A film with its surfaces parallel to the (001) planes of NiO (thickness ~8 Å, Zn replacing the outermost Ni atoms) was studied in PBE, where its WF equals 3.85 eV.

NiCoFe2B2 (1 1 0) (Fmm2) (5.4 Å thick film) was studied in PBEsol, where its WF equals 4.27 eV.

The (10-10) surface of VTaC2 (R-3m) (3.6 Å film) was studied in PBE, where its WF equals 3.94 eV.

Within r2SCAN, a sheet of ZrVSe2Te2 (Pm) (2 layers) (remark: doubtful) is found to have a WF of 5.08 eV.

Within PBE, TiHfGe2Si2 (1 1 0) (F222) (4.4 Å thick film) is found to have a WF of 4.49 eV.

Within WC, NbHfO4 (0 0 1) (I41/a) (10.4 Å thick film) is found to have a WF of 3.80 eV.

PtTiSi (1 1 0) (F-43m) (6.3 Å thick film) was studied in PBE, where its WF equals 4.15 eV.

gamma''-FeN (1 1 0) (4.4 Å thick film) was studied in PBEsol (remark: doubtful), where its WF equals 4.85 eV.

The (001) surface of LaMnSi2 (Cmcm) (4.0 Å film) was studied in RPBE, where its WF equals 3.07 eV.

The (11-20) surface of TiMoN2 (P-6m2) (4.3 Å film) was studied in PBE, where its WF equals 3.79 eV.

Within PBEsol, a film with its surfaces parallel to the (001) planes of CaSi (thickness ~10 Å, Y replacing the outermost Ca atoms) is found to have a WF of 3.26 eV.

Within PBEsol, a neutral vacant tungsten site (Va_W) in a sheet of ordered W0.5Mo0.5Se2 (36 atoms/cell) is found to have a WF of 4.95 eV.

A film with its surfaces parallel to the (0001) planes of Ag (thickness ≈ 14 Å) was studied in vdW-DF-C09, where its WF equals 4.55 eV.

A (1 1 0)-oriented surface of monteponite (CdO) (8.3 Å thick film) was studied in BLYP, where its WF equals 4.79 eV.

PtZrSi2 (0 1 0) (Pmc21) (13.8 Å thick film) was studied in PBEsol, where its WF equals 3.07 eV.

CrWSi4 (1 0 0) (C2/m) (7.7 Å thick film) was studied in rev-vdW-DF2 (remark: doubtful), where its WF equals 4.55 eV.